With DFT-HSE06, we obtain for O vacancy near the amorphous La₂O₃/amorphous HfO₂ interface (a-HfO₂ side, 5.2 Å from interface 2, site with 3 Hf nearest neighbors) (remark: one site in one model) a total spin moment in charge state -1 of 1 μB, a minimum Hf–Hf distance across the vacancy (q = -1) of 3.18 Å and a highest Hirshfeld atomic spin density, on Hf, q = -1 of 0.40 μB.
With DFT (LDA), we obtain for rs-Al₀.₇₅Sc₀.₂₅N doped with 2.08 cation% Be and 2.08 anion% O (zero pressure, one Al₃₅Sc₁₂BeN₄₇O SQS) (remark: the same calculation in r2SCAN+rVV10 missed its lab check) a relative energy (wurtzite phase = 0) of 62.1 meV per formula unit.
Calculations on the gas-phase ligand exchange SiH₂Br₂ + SiH₄ → SiH₃Br + SiH₃Br with ωB97M-V//ωB97X-D3(BJ) (remark: not checked against measurements) yield an enthalpy of reaction at 298 K of 3.5 kJ mol⁻¹, a Gibbs free energy change for the reaction at 100 °C and 1 bar of -0.5 kJ mol⁻¹, a Gibbs free energy change for the reaction at 200 °C and 1 bar of -1.7 kJ mol⁻¹, a Gibbs free energy change for the reaction at 300 °C and 1 bar of -2.9 kJ mol⁻¹ and a Gibbs free energy change for the reaction at 400 °C and 1 bar of -4.1 kJ mol⁻¹.
With PBE0-D3(BJ)/SMD//B3LYP-D4, we obtain for NH₃-promoted hydrolytic Ge-H bond rupture in the Ge(SiH₃)₃-H cluster of SiGe in water (direct reaction in 1 M etchant without forming an adduct, 3 extra explicit solvent waters) (remark: this method missed its lab check; ωB97M-V's barriers for Ge and SiGe are far above those from measured etch rates) an effective activation Gibbs energy at 25 °C (maximum rise above the lowest preceding minimum, reactants included) of 134.0 kJ mol⁻¹ and a log10 of the per-bond transition state theory rate in s⁻¹ at 25 °C in 1 M etchant of -10.7.
With DD-PBE0 on HSE06 geometries, we obtain for S on N's site in wurtzite AlN in P63mc (charge 0, spin 1/2, about Cs symmetry, nucleus: N with 4 Al at 1.88 to 1.89 Å, 1.89 Å from the atom with the most spin) an isotropic part of the nitrogen-14 hyperfine tensor of 25.1 MHz, a ¹⁴N dipolar HFCC A_dip (A∥ = A_iso + 2A_dip) of 1.22 MHz, a ¹⁴N nuclear quadrupole coupling constant of -0.36 MHz and an integrated spin magnetization in the atom's Voronoi volume of 0.036 electrons.
With r2SCAN+rVV10, we obtain for the etch step (*O)SiF3 + HF(g) + NH3(g) → *OH + NH3(g) + SiF4(g) (HF breaking the last Si-O back bond, with NH3 as the proton's relay; once the site has reacted with 2 HF) on α-cristobalite SiO₂(101) at 4.9 NH₂/nm² (cell area 1.63 nm²) (remark: the surface is metastable, as it has a lower form) an energy of the highest occupied state of the initial slab, referenced to vacuum of -6.18 eV, a position of the slab's lowest empty level prior to reaction, with the vacuum level set to zero of -0.70 eV, a highest occupied orbital energy ε_HOMO of the slab relative to E_vac (post-step, any volatile product removed) of -5.86 eV and a position of the slab's lowest empty electronic level after the step and loss of any gaseous product (vacuum level set to zero) of -0.62 eV.
Calculations on Sn-site Ni (Ni_Sn) in rutile SnO₂ (charge -2, spin 1, about D2h symmetry, nucleus: O with 2 Sn at 2.01 Å and 1 Ni at 2.08 Å, 2.08 Å from the atom with the most spin, mean of 2 alike) with DFT-HSE06 yield a ¹⁷O principal hyperfine coupling constant (smallest in magnitude) of -24.5 MHz, a principal component of A(¹⁷O) with the second-largest magnitude of -24.7 MHz, a ¹⁷O HFC principal value A_ii (greatest in magnitude) of -33.5 MHz and a core contribution to the ¹⁷O Fermi contact term of 1.30 MHz.
With DD-r2SCAN, we obtain for Ga-site Cd (Cd_Ga) in beta-Ga₂O₃ (gallium site having 6 oxygen neighbours, mean distance 2.00 Å, excess of spin-up over spin-down worth 1 μB at charge 0 and 0 μB at charge -1) (remark: the host also self-traps holes; such barriers missed their lab check, and real ones can be far lower) a Marcus-theory energy barrier to hole capture, initial charge -1 of 0.07 eV.
With ωB97M-V/SMD//B3LYP-D4, we obtain for aqueous Al-P scission with HF as the etching species (Al(OH)₂(H₂O)-PH₂ cluster for AlP) (3 additional explicit waters, etchant concentration 1 mol/L, via initial coordination of the entering group to the metal) (remark: this method missed its lab check; includes the metal's uptake of water; the metal may hold too few waters) a reactant complex (RC) electronic energy relative to infinitely separated reactants of -68.0 kJ mol⁻¹, an electronic energy ΔE of transition state 1 (3 hydrogen transfers and Al–F bond formation) referenced to the free reactants of -39.2 kJ mol⁻¹, a relative electronic energy of IM1 with the bond uncleaved and a new non-water group on the metal center (separated reactants as zero) of -105.1 kJ mol⁻¹, an electronic energy of the second saddle point (H transfer) relative to the separated-reactant asymptote of -52.9 kJ mol⁻¹, a ΔE_el of INT2 vs. separated reactants (scissile bond intact, new non-aqua ligand on the metal) of -145.6 kJ mol⁻¹ and a relative electronic energy of the product complex (separated reactants set to zero) of -171.8 kJ mol⁻¹.
Calculations on a free-standing [100] nanowire (d = 1.36 nm) of TiSi₂ in Cmcm (36 atoms per unit cell, composition Ti₁₂Si₂₄, T = 300 K, transport along the wire axis) with RPBE on rescaled r2SCAN geometries (remark: not checked against measurements; functionals differ widely on its moments; its moments gain little, and may vanish with more k-points) yield a G_ball (ΔE_F = -0.2 eV) of 8.05 G₀, a G_ball (ΔE_F = -0.1 eV) of 9.11 G₀, a G_ball (ΔE_F = +0.1 eV) of 6.81 G₀ and a G_ball (ΔE_F = +0.2 eV) of 6.80 G₀.
Calculations on B diffusion along the coincidence interface of Rh(111) with TiN(001) (matched at 16:11 surface cells, rotated by 4.3°, TiN strained by 2.4% and -0.8%) with DFT-r2SCAN (remark: this method missed its lab check; an idealized interface) yield a diffusion activation energy along [1̄01], including any defect formation of 2.01 eV, a diffusion activation energy along [12̄1], including any defect formation of 2.01 eV, a minimum activation energy over directions, referenced to bulk diffusion of -0.16 eV and a lowest grain-boundary diffusion activation energy relative to bulk, including the segregation energy of -1.21 eV.
With LAK on r2SCAN geometries, we obtain for an O atom (bonded to 3 In; 3.50 Å from the defect) at interstitial H (charge -1; as H on metal; nearest metals In at 1.8 Å, In at 1.9 Å, In at 2.7 Å, In at 3.0 Å and Zn at 3.2 Å) in In-Ga-Zn oxide (amorphous, 3:2:1 metal atomic ratio) (remark: such values missed their lab check; a learned potential made the glass; usually not the lowest form at this charge) a ¹⁷O quadrupole coupling C_Q (eQV_zz/h) of 2.53 MHz.
Calculations on the ligand transfer Cl* + Zn(CH3)2 → CH3* + ZnCl(CH3), which hands CH3 to a top Hf atom (originally bonded to 4 O and 3 Cl) on surface-chlorinated monoclinic HfO₂(1̄11) (Cl coverage: 9.2 atoms/nm²) (1.31 nm² supercell) with HSE06-D3(BJ)//r2SCAN+rVV10 (remark: r2SCAN+rVV10 missed its lab check on barriers; includes the strain of a crowded layer) yield an activation barrier relative to the adsorbed state of 0.91 eV and a saddle-point energy relative to the separated reactants of 0.43 eV.
With r2SCAN with HSE06 band edges, we obtain for In-site Sr (Sr_In) in InAlP₂ in P4̄m2 (each chemical potential set to the energy per atom of the pure element) (remark: not checked against measurements) a defect formation energy E^f for a mid-gap Fermi level of 0.40 eV and a favoured charge state with the Fermi energy at the middle of the band gap of -1 e.
With r2SCAN+rVV10, we obtain for the etch step CHF3(g) → CHF2 (on 1 O) + F (on 1 Ge) (CHF3 breaking its C-F bond) on bare rutile GeO₂(110) slab (cell area 1.07 nm²) (remark: sensitive to the slab's thickness; so low a frequency is only rough) a ν_imag(TS) (lower bound) of 111 cm⁻¹.
Calculations on the reaction Zn(C2H5)F* → ZnF* + C2H5* on Pt(111) with harmonic transition-state theory on r2SCAN+rVV10//rev-vdW-DF2 (remark: the same calculation in rev-vdW-DF2 missed its lab check on barriers; the saddle is mainly another motion than the bond's breaking) yield a log10 of the rate constant of the forward reaction in s⁻¹ at 200 °C of 10.6, a log10 of the rate constant of the forward reaction in s⁻¹ at 300 °C of 11.0, a log10 of the rate constant of the forward reaction in s⁻¹ at 400 °C of 11.3, a log10 of the reverse reaction rate per site in s⁻¹ at unit coverages and 300 °C of 0.2 and a log10 of the reactive sticking probability at 300 °C of 0.0.
With harmonic transition-state theory on RPBE//rev-vdW-DF2, we obtain for Si₂H₆* → SiH₃SiH₂* + H* on the Si-terminated CoSi₂(111) surface with 3.4 acac/nm² preadsorbed (1.49 nm² cell, acac: acetylacetonate) (remark: the layer has a lower arrangement that the search missed; the surface itself rearranges; the layer rearranges into a higher form than its reference, and a lower one may exist) a log₁₀ of the reaction probability per gas-surface collision at 300 °C, without blocking by the layer of -27.2.
With HSE06 on r2SCAN geometries, we obtain for an O atom (neighbours Ga at 1.84 Å (which has 4 O), Zn at 1.91 Å (4 O), Zn at 1.91 Å (4 O); 3.47 Å from the defect) at an O vacancy with one H 4.1 Å away (charge -1; as H on metal; the missing O was bonded to 2 Ga and 1 Zn; the metals nearest to the vacant site are In at 2.0 Å, In at 2.1 Å, In at 2.4 Å, Ga at 2.8 Å and Ga at 3.5 Å) in amorphous InGaZnO₄ (a-InGaZnO₄) (remark: such values missed their lab check; a learned potential made the glass; it may ionize in a larger cell; metals trap two of the electrons, and in HSE06 such forms are almost never as stable as charge +1) a ¹⁷O quadrupole coupling C_Q (eQV_zz/h) of 4.71 MHz and a η_Q of 0.66.
Calculations on the TS for gas-phase protolytic ligand exchange between Ga(CH₃)₃ and (CH₃)₂NNH₂ forming Ga(CH₃N(CH₃)NH)(CH₃)₂ with release of CH₄ (via the spin-singlet route) with ωB97X-D3(BJ) yield a H-C distance (forming bond) of 1.42 Å and a Mayer bond order of the forming H-C bond of 0.49.
Calculations on AlN:O (P6₃mc) with [O] = 6.7×10²⁰ cm⁻³ (1.39% of N sites) (neutral dopants arranged periodically, fixed undoped r2SCAN cell, without spin-orbit interaction) with LAK on r2SCAN geometries (remark: not checked against measurements; one dopant per cell can't show mixed charge states) yield a free-electron count per dopant of 1.
Calculations on Pt on Si's site near the interface of pseudomorphic Si0.75Ge0.25 on Si(001) (depth 1.9 Å in Si (interface 1), site coordinated by 4 Si) with DFT-HSE06 (remark: one site in one model) yield an E_t − E_v (+1/0), Si₀.₇₅Ge₀.₂₅ of 0.03 eV, a trap depth below the Si₀.₇₅Ge₀.₂₅ conduction band edge, +1/0 transition of 0.89 eV, a +1/0 CTL with respect to the VBM of Si of 0.29 eV, a separation of the Si conduction-band bottom from the +1/0 charge-state transition level, E_CBM − ε of 0.84 eV, an E_t − E_v (0/-1), Si₀.₇₅Ge₀.₂₅ of 0.63 eV and a trap depth below the Si₀.₇₅Ge₀.₂₅ conduction band edge, 0/-1 transition of 0.28 eV.
With optB88-vdW//rev-vdW-DF2, we obtain for MoO₂Br₂* + SiI₃* → MoO₂Br* + SiBrI₃* on Mo₅Si₃(110) (Si termination) (remark: this method puts whole depositions too far uphill) a reaction energy at infinite separation of the adsorbed species of -0.39 eV.
With DFT-r2SCAN, we obtain for an O atom (bonded to 2 In and 2 Zn; 3.63 Å from the defect) at an O vacancy (charge +2; the missing O was bonded to 3 In and 1 Zn; nearest metals In at 2.0 Å, Zn at 2.3 Å, In at 2.4 Å, In at 2.7 Å and In at 3.5 Å) in amorphous InZnO_x (In/Zn = 1/3) (remark: such values missed their lab check; a learned potential made the glass; includes a lasting rearrangement of the glass) a ¹⁷O quadrupole coupling C_Q (eQV_zz/h) of 1.35 MHz and a η_Q of 0.67.
With DFT-r2SCAN, we obtain for an O atom (bonded to 2 In and 1 Ga; 3.44 Å from the defect) at an O vacancy holding one H (charge -1; as H on metal; the missing O was bonded to 2 In and 1 Ga; nearest metals In at 1.9 Å, In at 1.9 Å, Ga at 1.9 Å, In at 3.3 Å and Ga at 3.5 Å) in amorphous InGaO_x (In/Ga = 1/2) (remark: such values missed their lab check; a learned potential made the glass; metals trap two of the electrons, and in HSE06 such forms are almost never as stable as charge +1) a ¹⁷O quadrupole coupling C_Q (eQV_zz/h) of 5.56 MHz and a η_Q of 0.18.
With DFT-r2SCAN, we obtain for Be-doped polar orthorhombic HfO₂ (Pca2₁) with Be on 3.12% of cation sites and charge-compensating vacancies on 1.56% of O sites (uniform switching through the tetragonal structure, (111) film, ε_biax = +2%, one quasirandom Hf₃₁BeO₆₃ cell) (remark: not checked against measurements; the tetragonal structure is distorted) a transition-state energy for polarization switching, relative to the initial polar state of 52.3 meV per formula unit, a total energy change on polarization reversal with the dopant configuration frozen of 15.8 meV per formula unit and a switched charge density along c divided by two (P_s) of 41.5 μC cm⁻².
Calculations on Re adatom on free-standing single-layer hexagonal BN with a four-atom vacancy (one N plus its three nearest neighbours) whose 6 rim atoms are singly H-terminated with HSE06+rVV10 on r2SCAN+rVV10 geometries (remark: not checked against measurements; a trap on the path costs more to leave; assumes that the spin changes freely) yield a permeation barrier across the sheet, referenced to the landing site of 1.65 eV.
With r2SCAN with HSE06 band edges, we obtain for a B interstitial (Bᵢ) in Ga₇AlAs₈ in F4̄3m (atomically ordered alloy) (remark: a lower state may be missing; spin-orbit coupling matters here, and is left out) a (+/−) transition level above the valence band of 1.09 eV and a (+/−) transition level below the conduction band of 0.40 eV.
Calculations on an In atom (bonded to 5 O; 3.99 Å from the defect) at two interstitial H from a split H2 (charge 0; as one H on metal and a hydroxyl; the metals nearest to either H are Zn at 1.7 Å, In at 2.1 Å, In at 2.6 Å, In at 2.8 Å and In at 2.9 Å) in amorphous InZnO_x (In/Zn = 2/1) with LAK on r2SCAN geometries (remark: such values missed their lab check, which had only other elements; a learned potential made the glass) yield a ¹¹⁵In NQCC (C_Q) of -197 MHz.
With r2SCAN+rVV10 + transition-state theory with a kT/h prefactor, we obtain for a regular Si-N bond near the interface of nitrided SiO2 on the polar faces of 4H-SiC (1.2 Å into the 4H-SiC from interface 2, the C face, (000-1), of 4H-SiC against nitrided SiO2, total charge 0, reaction: among the atoms of Si-N + H2O, a step that breaks O-H and forms N-H and Si-O) (remark: one path at one site in one model; a more direct path may be much lower; not checked against measurements) a log10 of the ZPE-corrected forward rate constant in s⁻¹ at 125 °C of 8.9, a log10 of the ZPE-corrected forward rate constant in s⁻¹ at 400 °C of 10.8, a base-10 logarithm of the reverse rate constant (s⁻¹) including zero-point energy at 125 °C of 11.0 and a base-10 logarithm of the reverse rate constant (s⁻¹) including zero-point energy at 400 °C of 12.0.
Calculations on Ga-site Ge paired with a F interstitial (Ge_Ga–Fᵢ) in alpha-GaN (charge 0, Cs symmetry, local vibrational mode: the 2nd highest of 8 found about its light atoms) with RPBE at r2SCAN's lattice (remark: further local modes may be missing) yield a wave number within the harmonic approximation of 790 cm⁻¹.
Calculations on the decomposition of CO* into C* and O* over Rh(211) with a pre-existing adlayer of 9.4 CO/nm² (supercell area of 1.07 nm²) with rev-vdW-DF2 (remark: this method missed its lab check on clean surfaces' barriers; the barrier may be too high, as the path starts above the reactants' lowest state) yield a forward activation barrier from the adsorbed reactant of 2.51 eV, a reverse activation energy relative to the separately adsorbed products of 1.51 eV, an apparent activation energy relative to the gas-phase reactant of 0.94 eV and a ΔΔE_TS (covered − clean, each vs. gas phase) of 1.41 eV.
With ωB97M-V/SMD//B3LYP-D4, we obtain for the aqueous cleavage of the Ge-O bond of Ge(OH)F2-OSiH3 (a cluster model of SiGe's oxide) by F⁻ (3 further explicit waters, etchant at 1 mol/L, an alternative to the lowest path found, associative path) (remark: this method missed its lab check) an effective activation Gibbs energy at 25 °C (maximum rise above the lowest preceding minimum, reactants included) of 31.8 kJ mol⁻¹.